Zr6GaBi2 in No. 189, neutral Zr on the Bi site, relative to the pure elements, supercell of 27 atoms / LDA (remark: doubtful: it includes the strain energy of another functional's geometry) / formation enthalpy 3.01 eV
Ta2PtAl3 in R-3m, neutral Pt-on-Al antisite, 24-atom cell, from the pure elements / GAM (remark: doubtful: it includes the strain energy of another functional's geometry) / formation enthalpy 0.43 eV
BaSr2CaSe4 in P2/m, neutral Ca-on-Ba antisite, 32-atom cell, from the pure elements / PET-OMat-S (machine-learned potential) / formation enthalpy -0.01 eV
Mg2Cd4ZnSe7 in No. 160, neutral Cd vacancy (site 3 of 4), relative to the pure elements, supercell of 42 atoms / r²SCAN+D4 (remark: doubtful: it includes the strain energy of another functional's geometry) / formation enthalpy 3.86 eV
V4AuC2S in No. 187, neutral S on the Au site, relative to the pure elements, supercell of 32 atoms / PET-MAD-S 1.6 (machine-learned potential) / formation enthalpy -0.58 eV
Pt8Te in I4/mmm, neutral Pt vacancy (next to 10 Pt and 2 Te), 27-atom cell, Pt-rich / PET-OMat-S (machine-learned potential) / formation enthalpy 0.16 eV
TaTe2H in No. 160, neutral Te vacancy (site 1 of 2), relative to the pure elements, supercell of 28 atoms / r²SCAN+D3(BJ) / formation enthalpy 2.24 eV
ordered Rb0.5K0.5CdAs in No. 99, neutral K vacancy, relative to the pure elements, supercell of 24 atoms / PET-OMAD-S (machine-learned potential) / formation enthalpy 1.47 eV
Ca3Sc3ZnS8 in No. 166, neutral Zn on the Sc site, relative to the pure elements, supercell of 60 atoms / LDA (remark: doubtful: it includes the strain energy of another functional's geometry) / formation enthalpy 3.62 eV
InGa4Al2As7 in No. 160, neutral Al on the As site (site 5 of 7), relative to the pure elements, supercell of 42 atoms / r2SCAN / formation enthalpy 2.76 eV
La2Cu3ZnAl4 in No. 115, neutral Al on the La site, relative to the pure elements, supercell of 30 atoms / r2SCAN / formation enthalpy 3.27 eV
Fe4CoAl in No. 123, neutral Fe vacancy (14-fold site), relative to the pure elements, supercell of 24 atoms / optPBE-vdW (remark: doubtful: it includes the strain energy of another functional's geometry) / formation enthalpy 0.98 eV